When monoclinic AlGa2In3P6 (C2) (in the unit cell of In3Ga2AlAs6) is calculated with PET-OMat-S (machine-learned potential), the lowest ω_opt(Γ) (< 0 if imaginary) is 74.17 cm^-1. When wurtzite AlN (under uniaxial strain of +1.6% in the [0001] direction) is calculated with MEAM (force field), the lowest ω_opt(Γ) (< 0 if imaginary) is 182.3 cm^-1. We ran MACE-MPA-0 (machine-learned potential) on Cs2PbSiO4 (P-3m1) and found that its lowest ω_opt(Γ) (< 0 if imaginary) is -363.6 cm^-1. We ran PBEsol on tetragonal CuNaSe (P4/nmm) (under uniaxial strain of +1.2% in the [110] direction) and found that its lowest ω_opt(Γ) (< 0 if imaginary) is 46.07 cm^-1. We ran r²SCAN on Hg2SSe (P3m1) and found that its lowest ω_opt(Γ) (< 0 if imaginary) is 18.28 cm^-1. When rhombohedral BGaP2 (R3m) (-4.5% (0001) biaxial strain) is calculated with r²SCAN, the lowest ω_opt(Γ) (< 0 if imaginary) is 136.3 cm^-1. We ran PBE on GaAlWO6 (P-421m) and found that its lowest ω_opt(Γ) (< 0 if imaginary) is 63.04 cm^-1. We ran PET-OMat-S (machine-learned potential) on tetragonal CaClMoSe2 (I-4m2) and found that its lowest ω_opt(Γ) (< 0 if imaginary) is 27.06 cm^-1. When tetragonal Ge2SiSn (P-4m2) is calculated with GFN1-xTB (tight binding), the lowest ω_opt(Γ) (< 0 if imaginary) is 26.02 cm^-1. We ran SevenNet-0 (machine-learned potential) on La2ScGaO6 (P-6m2) and found that its lowest ω_opt(Γ) (< 0 if imaginary) is 77.73 cm^-1. When hexagonal AlB2GaN4 (P-6m2) is calculated with MACE-MPA-0+D3(BJ) (machine-learned potential), the lowest ω_opt(Γ) (< 0 if imaginary) is -268.2 cm^-1. When hexagonal MgSe2Zn (P63mc) is calculated with PET-OMat-S+D3(BJ) (machine-learned potential), the lowest ω_opt(Γ) (< 0 if imaginary) is 32.02 cm^-1.